Simulation summary

Crystal	Space group	Method	Result
V$_{11}$W$_2$	R-3m	r2SCAN	per-atom electron population of the occupied V(3d) states 4.0; vanadium 3d band centre (filled states only, Fermi level at zero) -1.53 eV; per-atom electron population of the occupied W(5d) states 5.0; tungsten 5d band centre (filled states only, Fermi level at zero) -2.27 eV
LaCuTeS	R-3m	r2SCAN+rVV10	per-atom electron population of the occupied La(5d) states 1.8; per-atom electron population of the occupied La(4f) states 0.2; occupied La 4f band center relative to the valence band maximum -2.08 eV; per-atom electron population of the occupied Cu(3d) states 9.9; occupied Cu 3d band center relative to the valence band maximum -2.04 eV; per-atom electron population of the occupied Te(5s) states 1.7